Computed values

According to DD-PBE0 on HSE06 geometries, hydrogen at an interstitial site in polar orthorhombic hafnium oxide [Pca21] (spin-1/2 center with charge 0 and roughly C1 symmetry) (remark: this charge is never the stable one; the electron may be partly the host's own) has a sum of H atomic spin populations of 0.28 electrons, a sum of Hf atomic spin populations of 0.39 electrons and a sum of O atomic spin populations of 0.33 electrons. At the DD-PBE0 on HSE06 geometries level, oxygen on the nitrogen site neighboring hydrogen at an interstitial site in sinoite (disilicon dinitride oxide) (spin-1/2 center with charge +1 and roughly C1 symmetry) (remark: this charge is never the stable one) shows a sum of H atomic spin populations of 0.86 electrons, a sum of N atomic spin populations of 0.09 electrons, a sum of O atomic spin populations of 0.06 electrons and a sum of Si atomic spin populations of 0.00 electrons.